Computed values

1. monoclinic C8 Hf1 Si7 (space group Pm): TPSS (remark: doubtful) hole mass (harmonic mean over directions) 1.389 m_e